First-principles data

glassy InGaZnO₄, Zn atom (bonded to 4 O; 3.44 Å from the defect) at interstitial H (charge -1; as a hydroxyl; nearest metals Ga at 2.2 Å, Zn at 2.4 Å, Ga at 2.4 Å, In at 2.9 Å and Ga at 3.0 Å) / r2SCAN (remark: not checked against measurements; a learned potential made the glass; metals trap two of the electrons, and in HSE06 such forms are almost never as stable as charge +1; includes a lasting rearrangement of the glass; without the cell's charged background, about 0.2 eV higher per unit of positive charge; with the core hole its sign may differ) / initial-state Zn 1s core-level shift (CLS) from the mean Zn binding energy in the defect-free film -0.43 eV / Zn 1s binding energy shift in the initial-state approximation, relative to the same atom without the defect -0.10 eV